formula & system & functional & remark & nearest-neighbor B-Mo distance (shortest) [Å] & q_Bader(B solute) [e] & dilation normal to the GB plane relative to the clean GB [Å] \\
\hline
B solute at the Σ5 (310)[001] STGB in bcc Mo & interstitial, 6.37 solute atoms/nm² & r2SCAN & the solute changed the boundary's structure & 2.30 & -1.09 & 0.21 \\